DFT results

- MgCdZnO3 in Cm, monoclinic, +4.5% shear deformation between [010] and [001]: DFT (PBEsol) (remark: without LO-TO splitting) highest optical phonon frequency at Γ 531 1/cm